When a Bi vacancy (V$_{\mathrm{Bi}}$) in Ba$_2$CaBi$_2$ (Cmc2$_1$, orthorhombic) (site 4a: 0 0.18 0.74) is calculated with r²SCAN+rVV10 with HSE06 band edges, the E(2+/1+) - E$_{VBM}$ is 0.52 eV, the E$_{CBM}$ - E(2+/1+) is 0.84 eV, the E(1+/0) - E$_{VBM}$ is 1.17 eV and the E$_{CBM}$ - E(1+/0) is 0.19 eV. When Mn substituting for Zn (Mn$_{\mathrm{Zn}}$) in BaZn$_2$(PO$_4$)$_2$ (P2$_1$/c, monoclinic) (4e site (0.43, 0.07, 0.71)) is calculated with DFT-HSE06 (remark: further charges may be stable), the E(2+/1+) - E$_{VBM}$ is 0.13 eV, the E$_{CBM}$ - E(2+/1+) is 5.98 eV, the E(1+/0) - E$_{VBM}$ is 1.87 eV and the E$_{CBM}$ - E(1+/0) is 4.24 eV.